Calculated properties

r2SCAN+rVV10 gives MgRu3Sb3 (space group P2/m) an E_form of -0.14 eV/atom. r2SCAN+U+rVV10 gives CoSbO3 (space group Pc) an E_form of -1.38 eV/atom. r2SCAN meta-GGA predicts that TaNbN2 (space group P-6m2) has an E_form of -1.34 eV/atom. r2SCAN meta-GGA predicts that Co6B (space group P21/m) has an E_form of -0.06 eV/atom. r2SCAN meta-GGA predicts that Ag3VO4 (space group Pmn21) has an E_form of -1.20 eV/atom. r2SCAN meta-GGA gives Bi2UO6 (space group P-3m1) an E_form of -2.21 eV/atom. r2SCAN+U predicts that SrNiIrO6 (space group P-31c) has an E_form of -1.40 eV/atom. r2SCAN+rVV10 gives SnIrTeSe6 (space group P312) an E_form of -0.29 eV/atom. r2SCAN+rVV10 predicts that FeSc2TaS6 (space group Cmc21) has an E_form of -1.52 eV/atom. r2SCAN meta-GGA gives BaPtTe2 (space group P4/mbm) an E_form of -1.19 eV/atom. r2SCAN meta-GGA gives BaSrGa2Se5 (space group C2/c) an E_form of -1.48 eV/atom. r2SCAN meta-GGA gives SrTi2H6 (space group Cmcm) an E_form of -0.31 eV/atom. r2SCAN+U predicts that Cr2NbO6 (space group P2/c) has an E_form of -2.46 eV/atom. r2SCAN meta-GGA gives LuOsPd (space group P3m1) an E_form of -0.60 eV/atom. r2SCAN meta-GGA predicts that Cr5B4 (space group P-4m2) has an E_form of -0.37 eV/atom. r2SCAN meta-GGA predicts that Mg2ZnO3 (space group Cmc21) has an E_form of -2.47 eV/atom.